rock-salt YN (space group Fm-3m)
functional: DFT-PBE
ΔEf: -1.72 eV/atom
observed: formation enthalpy -299.2 kJ/mol (cubic, 298 K)

CdCo2Fe (space group #225)
functional: DFT (r2SCAN)
remark: doubtful: it includes the strain energy of another functional's geometry
ΔEf: 0.23 eV/atom

CuO2Sn (space group #99)
functional: PBE+D3(BJ)
ΔEf: -0.82 eV/atom

LiO8Ti4Tl (space group #216)
functional: MACE-MPA-0 (machine-learned potential)
ΔEf: -2.65 eV/atom